Calculated properties

tetragonal tantalum metal [P-421m, tetragonal] by r2SCAN meta-GGA -> electron–phonon mass-enhancement parameter λ 0.65, percentage of the electron-phonon coupling constant λ from the three lowest branches 9 %, Tc 2.6 K, Tc (anisotropic) 3.2 K, superconducting transition temperature from the McMillan formula 2.9 K, Tc (Allen-Dynes) 3.0 K [experiment: Ta (Im-3m): electron–phonon coupling constant = 0.65 (by McMillan's formula, from Tc and Debye temperature, mu* = 0.13), superconducting temperature = 4.48 K (zero field)]